{"compound": "Hf2V2CN3", "space_group": "Pmm2", "method": "LAK", "electronic DOS in a window of about ±0.2 eV centered on the Fermi energy [states/eV per atom]": 0.328, "spin polarization ratio near the Fermi energy [%]": 44.79, "maximum atom-resolved spin moment [μ_B]": 1.887}
{"compound": "In₃P₂As", "space_group": "Pmm2", "method": "GFN1-xTB (tight binding)", "remark": "without LO-TO splitting", "highest phonon wavenumber at q = 0 (without LO–TO splitting) [1/cm]": 345}
{"compound": "Rb₂SiF₂Cl₄", "space_group": "C2/m", "method": "DFT-r2SCAN", "average distance between Rb and its 11 nearest neighbours [Å]": 3.403}
{"compound": "Ga2Al2P3Sb", "space_group": "R3m", "method": "r2SCANh", "calculated energy band gap [eV]": 1.0}
{"compound": "Cu₂ScAlO₄", "space_group": "R-3m", "system": "SL with (m, n) = (1, 1)", "method": "PET-MAD-S 1.6 (machine-learned potential)", "incompressibility [GPa]": 163}
{"compound": "WVSiGe₃", "space_group": "Amm2", "method": "DFT-PBEsol", "electron-phonon resistivity at 300 K [micro-ohm cm]": 16}
{"compound": "Ag₂PbTiS₂Se₂", "space_group": "C2", "method": "DFT-PBEsol", "average distance from the Ti site to its 4 nearest neighbors [Å]": 2.340}
{"compound": "L12 Ni₃Fe", "method": "DFT-r2SCAN", "electronic DOS in a window of about ±0.2 eV centered on the Fermi energy [states/eV per atom]": 0.589, "Fermi velocity averaged over the Fermi surface [10⁵ m/s]": 3.892, "spin polarization ratio near the Fermi energy [%]": -55.35, "maximum atom-resolved spin moment [μ_B]": 3.212, "experiment": "ordered moment = 3 μB (for Fe, ordered alloy, approximate value, neutron scattering)"}
{"compound": "SiO₂ (silicon(IV) oxide)", "space_group": "Pnma", "method": "DFT-r2SCAN", "max. Γ phonon freq. (computed cell) [1/cm]": 1214}
{"compound": "Sr₂SbSnBi", "space_group": "P2₁/m", "method": "HISS", "calculated energy band gap [eV]": 0.2}
{"compound": "PtSbTe", "space_group": "Pmn2₁", "method": "N12", "average volume per atom [Å³ per atom]": 24}
{"compound": "MgScZnPt", "space_group": "P4mm", "method": "WC+SOC", "remark": "doubtful", "Fermi velocity averaged over the Fermi surface [10⁵ m/s]": 5.082}
{"compound": "WTiSiC₃", "space_group": "P3m1", "method": "DFT-HSE06", "average volume per atom [Å³ per atom]": 12}
{"compound": "Mg₅Ag₃", "space_group": "Cmmm", "method": "DFT-r2SCAN", "average volume per atom [Å³ per atom]": 19}
{"compound": "InGeS₃", "space_group": "C2/m", "system": "(001) biaxial strain, ε = -2%", "method": "r2SCAN+D3(BJ)", "strain energy [meV/atom]": 4.439, "average in-plane stress (tensile positive) [GPa]": -1.561}
{"compound": "Sc4PdPt3Zn2", "space_group": "Cm", "method": "DFT-r2SCAN", "electronic DOS in a window of about ±0.4 eV centered on the Fermi energy [states/eV per atom]": 0.598, "max. Γ phonon freq. (computed cell) [1/cm]": 267.8, "alloy formation enthalpy from the Immm parent compounds Sc₂Pd₂Zn and Sc₂Pt₂Zn [meV/atom]": -4.387}
{"compound": "NiInGe", "space_group": "F-43m", "method": "DFT-r2SCAN", "average volume per atom [Å³ per atom]": 17}
{"compound": "Zn₂Si", "space_group": "Immm", "method": "HISS", "electronic DOS in a window of about ±0.2 eV centered on the Fermi energy [states/eV per atom]": 0.275, "Fermi velocity averaged over the Fermi surface [10⁵ m/s]": 13.78}
{"compound": "zinc orthosilicate-III", "space_group": "Pnma", "system": "under +4.5% shear between [001] and [010]", "method": "DFT-r2SCAN", "lowest zone-center optical phonon frequency (negative if imaginary) [1/cm]": 67.78}
{"compound": "TiVS₄", "space_group": "P2/m", "method": "rVV10", "net magnetization [μB/atom]": 0.2}
{"compound": "SrCoAl₆", "space_group": "P4/mmm", "method": "DFT-HSE06", "electronic DOS in a window of about ±0.2 eV centered on the Fermi energy [states/eV per atom]": 0.310}
{"compound": "TaNb₂Au₆", "space_group": "R-3m", "system": "at 8 GPa", "method": "DFT-r2SCAN", "average volume per atom [Å³ per atom]": 17}
{"compound": "MnFeIn₂", "space_group": "P4/mmm", "method": "DFT-PBEsol", "lattice constant a [Å]": 4.073, "length of lattice vector c [Å]": 3.907, "density [g/cm3]": 8.723, "average nearest-neighbor distance [Å]": 2.822, "average distance between In and its 12 nearest neighbours [Å]": 2.841}
{"compound": "Ag₃NbSeTe₃", "space_group": "R3m", "method": "r2SCAN+D3(BJ)", "remark": "doubtful: it includes the strain energy of another functional's geometry", "formation energy per atom [eV/atom]": -0.2}
{"compound": "Ba₂Li₃Ge", "space_group": "R-3m", "system": "lattice parameters set to Ba₂Mg₃Ge values", "method": "DFT-HSE06", "remark": "without LO-TO splitting", "highest phonon wavenumber at q = 0 (without LO–TO splitting) [1/cm]": 291}
{"compound": "Sr₂EuAl", "space_group": "P4mm", "method": "HISS", "electronic DOS in a window of about ±0.2 eV centered on the Fermi energy [states/eV per atom]": 0.564, "spin polarization ratio near the Fermi energy [%]": -9.99, "shear modulus (VRH average) [GPa]": 13.47, "isotropic Young's modulus in the Voigt–Reuss–Hill (VRH) scheme [GPa]": 32.12, "elastic stiffness c11 [GPa]": 38.77, "elastic stiffness c12 [GPa]": 4.49}
{"compound": "Pd₆Ag₂B", "space_group": "Fm-3m", "method": "optB86b-vdW", "formation energy per atom [eV/atom]": -0.2}
{"compound": "YScW10", "space_group": "C2/m", "method": "DFT-PBEsol", "formation energy per atom [eV/atom]": 0.2}
{"compound": "BaBe₂As₂", "space_group": "I4/mmm", "method": "DFT-r2SCAN", "lowest zone-center optical phonon frequency (negative if imaginary) [1/cm]": 82.25}
{"compound": "Ti₂CuSn", "space_group": "P4/mmm", "method": "optPBE-vdW", "electronic DOS in a window of about ±0.2 eV centered on the Fermi energy [states/eV per atom]": 1.068, "Fermi velocity averaged over the Fermi surface [10⁵ m/s]": 2.781}
{"compound": "Cs3TaS2Se2", "space_group": "Fmm2", "system": "+2% biaxial strain in the (001) plane, other dimensions held", "method": "DFT-HSE06", "calculated smallest valence-to-conduction band gap at the same k-point [eV]": 3.391, "strain energy [meV/atom]": 3.371, "average in-plane stress (tensile positive) [GPa]": 0.633}
{"compound": "CaBeF4", "space_group": "I41/a", "method": "SevenNet-0 (machine-learned potential)", "shear modulus (VRH average) [GPa]": 36.02, "isotropic Young's modulus in the Voigt–Reuss–Hill (VRH) scheme [GPa]": 93.68, "elastic stiffness c11 [GPa]": 133.0, "elastic stiffness c12 [GPa]": 58.58, "elastic stiffness c13 [GPa]": 53.96, "elastic stiffness c33 [GPa]": 109.5}